Pd2Bi (P63/mmc): theory against experiment

Band gap
- calculated, r2SCAN+rVV10: 0.00 eV
- expt.: 0 eV (B8_1, a metal, no gap)